Calculated properties

Zn3Hg4STe6 (Cm)
functional: r2SCAN
remark: doubtful: the gap is so narrow that the bands may be inverted
CBM effective mass: 0.03 m_0

monoclinic RbGeH3 (P21/m)
functional: r2SCAN
CBM effective mass: 0.63 m_0

rhombohedral ZrSHCl (R3m), 2D sheet, 2 layers thick
functional: r2SCAN+D3(BJ)
CBM effective mass: 3.76 m_0

tetragonal KAg2VO4 (I-42m)
functional: mBEEF
remark: doubtful
CBM effective mass: 1.01 m_0

orthorhombic MgVO3 (Cmcm)
functional: r2SCAN+rVV10
CBM effective mass: 2.29 m_0

tetragonal Rb2SrSnTe4 (I-42m)
functional: PBEsol+D3(BJ)
CBM effective mass: 0.40 m_0

ZrSnSe4 (P21/m), sheet, 1 layer
functional: LDA
CBM effective mass: 0.54 m_0

cubic TaPtAl (F-43m)
functional: PBEsol
CBM effective mass: 0.14 m_0

CaMgO4 (P21/c)
functional: r2SCAN
remark: doubtful
CBM effective mass: 1.96 m_0

orthorhombic CaPb4S5 (Immm)
functional: HSE06
CBM effective mass: 0.27 m_0

orthorhombic MoSeTe (Imm2)
functional: rVV10
CBM effective mass: 0.62 m_0

monoclinic CaSn2Br6 (C2/m), 2D sheet, 1-layer slab
functional: LDA
CBM effective mass: 0.45 m_0

Ga4Al2AsSb5 (C2)
functional: LDA
remark: doubtful: the gap is so narrow that the bands may be inverted
CBM effective mass: 0.02 m_0

trigonal CaPdSeO6 (P312)
functional: r2SCAN
CBM effective mass: 2.98 m_0

Hg2GeTe4 (Fmm2)
functional: PBEsol
CBM effective mass: 0.05 m_0

orthorhombic CuMoO4 (Cmcm)
functional: PBEsol+U
remark: doubtful
CBM effective mass: 4.29 m_0

orthorhombic Si2GeO6 (Ima2)
functional: PBEsol
CBM effective mass: 0.54 m_0

rhombohedral SnGeSeTe (R3m)
functional: PBEsol
remark: doubtful: the gap is so narrow that the bands may be inverted
CBM effective mass: 0.13 m_0

Sr4TeS3 (Pm-3m)
functional: PBEsol
CBM effective mass: 0.37 m_0

orthorhombic BaHfSe3 (Cmcm)
functional: PBEsol
remark: doubtful: the gap is so narrow that the bands may be inverted
CBM effective mass: 0.22 m_0

orthorhombic Au2ZnGeS4 (Pmn21)
functional: r2SCAN
CBM effective mass: 0.42 m_0

cubic Ti4Mn4Co4Sn3Ge (P-43m)
functional: r2SCAN+rVV10
remark: doubtful: the gap is so narrow that the bands may be inverted
CBM effective mass: 2.16 m_0

monoclinic CdAl4SbAs3Se (Pm)
functional: EV93
CBM effective mass: 0.14 m_0

rhombohedral Hf2PdNiSi2 (R3m)
functional: HSE06
remark: doubtful
CBM effective mass: 0.57 m_0